Calculations on rhombohedral Ag₆MnCl₁₂ in R3̄ with r²SCAN+U+rVV10 yield a ħω_p of 0.81 eV, a root mean square (RMS) electron velocity on the Fermi surface of 1.38 ×10⁵ m/s, a product of resistivity and mean free path of 121 ×10⁻¹⁶ Ω m², a ħω_p,min of 0.77 eV, a largest principal plasma frequency of 0.83 eV and a resistivity scaling figure of merit ρλ for the best axis of 121 ×10⁻¹⁶ Ω m².

Calculations on tetragonal Hf₃Fe₂In in P4/mmm with DFT (r2SCAN) yield a ħω_p of 3.82 eV, a root mean square (RMS) electron velocity on the Fermi surface of 4.24 ×10⁵ m/s, a product of resistivity and mean free path of 15.4 ×10⁻¹⁶ Ω m², a ħω_p,min of 3.21 eV, a largest principal plasma frequency of 4.09 eV and a resistivity scaling figure of merit ρλ for the best axis of 13.3 ×10⁻¹⁶ Ω m².

With DFT (r2SCAN), we obtain for orthorhombic LiSr₂PtN₂ in Pmmm a ħω_p of 3.77 eV, a root mean square (RMS) electron velocity on the Fermi surface of 8.18 ×10⁵ m/s, a product of resistivity and mean free path of 28.3 ×10⁻¹⁶ Ω m², a ħω_p,min of 0.45 eV, a largest principal plasma frequency of 6.47 eV and a resistivity scaling figure of merit ρλ for the best axis of 9.59 ×10⁻¹⁶ Ω m².

Calculations on TiNbAlC in P63mc with DFT (r2SCAN) yield a ħω_p of 3.45 eV, a root mean square (RMS) electron velocity on the Fermi surface of 4.56 ×10⁵ m/s, a product of resistivity and mean free path of 19.7 ×10⁻¹⁶ Ω m², a ħω_p,min of 3.26 eV, a largest principal plasma frequency of 3.55 eV and a resistivity scaling figure of merit ρλ for the best axis of 19.3 ×10⁻¹⁶ Ω m².

Calculations on monoclinic Ba₅PN₅ in C2/m with DFT (r2SCAN) yield a ħω_p of 0.69 eV, a root mean square (RMS) electron velocity on the Fermi surface of 1.62 ×10⁵ m/s, a product of resistivity and mean free path of 183 ×10⁻¹⁶ Ω m², a ħω_p,min of 0.33 eV, a largest principal plasma frequency of 1.06 eV and a resistivity scaling figure of merit ρλ for the best axis of 83.2 ×10⁻¹⁶ Ω m².

With DFT (r2SCAN), we obtain for tetragonal Mg₆IrZn in I4/mmm a ħω_p of 5.94 eV, a root mean square (RMS) electron velocity on the Fermi surface of 9.42 ×10⁵ m/s, a product of resistivity and mean free path of 13.6 ×10⁻¹⁶ Ω m², a ħω_p,min of 4.33 eV, a largest principal plasma frequency of 6.59 eV and a resistivity scaling figure of merit ρλ for the best axis of 11.2 ×10⁻¹⁶ Ω m².

With DFT (r2SCAN), we obtain for tetragonal AgGa₂Al₅ in I4/mmm a ħω_p of 8.29 eV, a root mean square (RMS) electron velocity on the Fermi surface of 11.8 ×10⁵ m/s, a product of resistivity and mean free path of 8.88 ×10⁻¹⁶ Ω m², a ħω_p,min of 8.26 eV, a largest principal plasma frequency of 8.37 eV and a resistivity scaling figure of merit ρλ for the best axis of 8.72 ×10⁻¹⁶ Ω m².

Calculations on orthorhombic V₄Ge₂C in Pbam with DFT (r2SCAN) yield a ħω_p of 2.52 eV, a root mean square (RMS) electron velocity on the Fermi surface of 2.20 ×10⁵ m/s, a product of resistivity and mean free path of 19.8 ×10⁻¹⁶ Ω m², a ħω_p,min of 2.08 eV, a largest principal plasma frequency of 2.88 eV and a resistivity scaling figure of merit ρλ for the best axis of 17.1 ×10⁻¹⁶ Ω m².

Calculations on tetragonal Sc₂ZrPt₂ in P4/mbm with DFT (r2SCAN) yield a ħω_p of 3.11 eV, a root mean square (RMS) electron velocity on the Fermi surface of 2.89 ×10⁵ m/s, a product of resistivity and mean free path of 15.5 ×10⁻¹⁶ Ω m², a ħω_p,min of 3.03 eV, a largest principal plasma frequency of 3.27 eV and a resistivity scaling figure of merit ρλ for the best axis of 13.8 ×10⁻¹⁶ Ω m².

Calculations on SrAu2Zn4 in P42/mnm with DFT (r2SCAN) yield a ħω_p of 5.39 eV, a root mean square (RMS) electron velocity on the Fermi surface of 8.22 ×10⁵ m/s, a product of resistivity and mean free path of 14.8 ×10⁻¹⁶ Ω m², a ħω_p,min of 5.22 eV, a largest principal plasma frequency of 5.73 eV and a resistivity scaling figure of merit ρλ for the best axis of 14.1 ×10⁻¹⁶ Ω m².

Calculations on Zr6IrBi2 in P-62m with DFT (r2SCAN) yield a ħω_p of 3.30 eV, a root mean square (RMS) electron velocity on the Fermi surface of 4.00 ×10⁵ m/s, a product of resistivity and mean free path of 18.4 ×10⁻¹⁶ Ω m², a ħω_p,min of 1.97 eV, a largest principal plasma frequency of 5.00 eV and a resistivity scaling figure of merit ρλ for the best axis of 8.26 ×10⁻¹⁶ Ω m².

Calculations on orthorhombic I (elemental iodine) in Immm with r²SCAN+rVV10 yield a ħω_p of 6.64 eV, a root mean square (RMS) electron velocity on the Fermi surface of 12.1 ×10⁵ m/s, a product of resistivity and mean free path of 15.4 ×10⁻¹⁶ Ω m², a ħω_p,min of 0.52 eV, a largest principal plasma frequency of 10.59 eV and a resistivity scaling figure of merit ρλ for the best axis of 7.21 ×10⁻¹⁶ Ω m².

With DFT (r2SCAN), we obtain for tetragonal RhIrPt in I4mm a ħω_p of 8.02 eV, a root mean square (RMS) electron velocity on the Fermi surface of 5.20 ×10⁵ m/s, a product of resistivity and mean free path of 4.24 ×10⁻¹⁶ Ω m², a ħω_p,min of 7.47 eV, a largest principal plasma frequency of 8.28 eV and a resistivity scaling figure of merit ρλ for the best axis of 3.91 ×10⁻¹⁶ Ω m².

With DFT (r2SCAN), we obtain for tetragonal Nb₈PdGe₂Sb₄ in I4̄2m a ħω_p of 2.86 eV, a root mean square (RMS) electron velocity on the Fermi surface of 3.38 ×10⁵ m/s, a product of resistivity and mean free path of 21.9 ×10⁻¹⁶ Ω m², a ħω_p,min of 2.82 eV, a largest principal plasma frequency of 2.95 eV and a resistivity scaling figure of merit ρλ for the best axis of 19.4 ×10⁻¹⁶ Ω m².

Calculations on tetragonal Mn₅NiRh₄ in P4/mmm with DFT (r2SCAN) yield a ħω_p of 4.50 eV, a root mean square (RMS) electron velocity on the Fermi surface of 4.06 ×10⁵ m/s, a product of resistivity and mean free path of 11.8 ×10⁻¹⁶ Ω m², a ħω_p,min of 4.22 eV, a largest principal plasma frequency of 4.63 eV and a resistivity scaling figure of merit ρλ for the best axis of 10.8 ×10⁻¹⁶ Ω m².

Calculations on La4Pd3Si in Pmm2 with DFT (r2SCAN) yield a ħω_p of 2.92 eV, a root mean square (RMS) electron velocity on the Fermi surface of 3.50 ×10⁵ m/s, a product of resistivity and mean free path of 21.7 ×10⁻¹⁶ Ω m², a ħω_p,min of 1.46 eV, a largest principal plasma frequency of 3.84 eV and a resistivity scaling figure of merit ρλ for the best axis of 13.8 ×10⁻¹⁶ Ω m².